Zr3NiAs2 in Pnma was studied in r²SCAN, from the Fermi surface, where its mean plasma frequency equals 2.60 eV. Within r²SCAN+rVV10, from the Fermi surface, PdPt4Sb2 in I4/mcm is found to have a mean plasma frequency of 3.39 eV.